Calculations on a Ga atom (bonded to 4 O; to 5 O without the defect; 2.37 Å from the defect) at an O vacancy holding two H (charge +2; as one H on metal and a hydroxyl; the missing O was bonded to 2 In, 1 Ga and 1 Zn; nearest metals Zn at 1.9 Å, In at 2.2 Å, Ga at 2.4 Å, In at 2.6 Å and Zn at 3.2 Å) in amorphous mixed oxide of indium, gallium and zinc in the atomic proportions 2:1:2 with DFT (r2SCAN) (remark: not checked against measurements; a learned potential made the glass; without the cell's charged background, about 0.2 eV higher per unit of positive charge; with the core hole its sign may differ) yield an initial-state Ga 1s binding-energy shift (relative to its element's mean in the defect-free film) of 0.02 eV and an initial-state Ga 1s binding-energy shift (relative to the same atom without the defect) of 0.17 eV.
With r²SCAN-D4//PBE0-D3(BJ), we obtain for the gas-phase reaction NH2Br → NHBr + H (remark: not checked against measurements) a bond dissociation enthalpy at 298 K of 368.3 kJ/mol.
With r²SCAN on r²SCAN+rVV10 geometries, we obtain for a C atom (in CH3; bonded to 3 H, and to Al and 2 Ru of the surface; one of 2 alike) of reacted InMe3 (split into CH3In (on Al and Ru) and 2 × CH3 (on Al and Ru)) on bare RuAl(110) surface (coverage 1.00 per nm²) (remark: other products may be lower) a Bader charge of C (ground state) of -0.64 e, a Bader charge of C (with the core hole, counting its charge) of -1.30 e and an adsorbate's gain of Bader electrons with the core hole (which overstates the charge transfer) of 0.64.
Calculations on the gas-phase reaction TaCl4(OtBu) → TaCl4(OH) + Me2C=CH2 with CCSD(T)//PBE0-D3(BJ) (remark: not checked against measurements) yield a reaction enthalpy at 298 K of 100.8 kJ/mol.
Calculations on Al(Me-amd)(CH3)2 adsorbed on Ru(10-11) (Me-amd: N,N'-dimethylacetamidinate) with rev-vdW-DF2 (remark: some starts fell apart, so it may be short-lived) yield a shortest bond from adsorbate Al to surface Ru of 2.49 Å, a shortest bond from adsorbate C to surface Ru of 2.15 Å, a shortest bond from adsorbate H to surface Ru of 1.85 Å, a shortest bond from adsorbate N to surface Ru of 2.10 Å, a longest Al-C bond length within the adsorbate of 2.31 Å and a C-H bond length within the adsorbate of 1.18 Å.
Calculations on Pca2₁ ZrO$_2$ with 3.12% Mg on cation sites, compensated by vacancies on 1.56% of O sites ((001) film at 0% biaxial strain, one quasi-random Zr31MgO63 cell, lowest unconstrained path found for polarization reversal in 32 formula units) with DFT (r2SCAN) (remark: not checked against measurements; the path passes a structure below both polar states) yield a switching barrier of 30.5 meV per formula unit.
With r²SCAN+rVV10 with HSE06 band edges, we obtain for Ti at the Cd position in hexagonal CdS (remark: this method missed its lab check) a highest stable charge of 2 e and a lowest stable charge of 0.00 e.
With ωB97X-D3(BJ), we obtain for the transition state of the gas-phase reaction Ru(cyclo[CHCHCHCHN])(EtCp) + Si(OH)(NH2)3 → Ru(OSi(NH2)3)(EtCp) + cyclo[CHCHCHCHNH] (singlet path; second reactant: a molecular model of a silanol on nitride; surface modeled: silicon nitride) (remark: another of the model's groups binds in the highest saddle, which may lie too low) a magnitude of the imaginary frequency of 976 cm-1, a Ru-N distance (additional bond between the two reactants) of 2.19 Å, a Ru-N Mayer bond order (additional bond between the two reactants) of 0.41 and a total Hirshfeld charge on the first reactant's atoms of -0.01 e.
With r²SCAN+rVV10, we obtain for 6-atom Al cluster on the clean buckled-dimer Ge(100)-p(2×2) surface (remark: this method missed its lab check; reactions weren't searched for, so a lower one may exist) an energy of a form that breaks surface bonds, relative to the lowest intact form of 0.07 eV.
With transition-state theory with Eckart tunneling on r²SCAN-D4//ωB97X-D3(BJ), we obtain for the gas-phase addition WOCl4 + H2 → WH(OH)Cl4 (remark: not checked against measurements; may be far slower at low pressure) a log10 of the rate constant in cm³ molecule⁻¹ s⁻¹ (100 °C, high-pressure limit) of -36.8, a log10 of the rate constant in cm³ molecule⁻¹ s⁻¹ (200 °C, high-pressure limit) of -31.8, a log10 of the rate constant in cm³ molecule⁻¹ s⁻¹ (300 °C, high-pressure limit) of -28.3 and a log10 of the rate constant in cm³ molecule⁻¹ s⁻¹ (400 °C, high-pressure limit) of -25.9.
Calculations on the etch step (*Si)2SiCl2 + HCl(g) → (*Si)SiCl3 + *SiH (HCl breaking the Si-Si back bond; once the site has reacted with 1 Cl2) on Si(100)-(2×1), with one Cl on each dimer atom (1.18 nm² cell) with rev-vdW-DF2//r²SCAN+rVV10 (remark: not checked against measurements; includes the strain of a crowded layer) yield an adsorption energy before reaction (negative if bound) of -0.16 eV and a reaction energy (from the separated reactants to the product) of -1.00 eV.
Calculations on interstitial C in α-Al2O3 (space group R-3c) (net spin 1 μB at charge +3 and 0 μB at charge +2) with hybrid DFT (HSE06) (remark: the same atoms are lower as another defect; such values missed their lab check) yield an emission width at 0 K (electron capture at charge +3) of 0.72 eV.